Computed values

- amorphous InGaZnO4 quenched at 3 K/ps, Ga atom (bonded to 4 O at 1.81 to 1.85 Å), defect-free, quenched sample 4: r2SCAN with semicore states (remark: such values missed their lab check; a learned potential made the glass) nuclear quadrupole coupling constant C_Q of ⁷¹Ga 29.9 MHz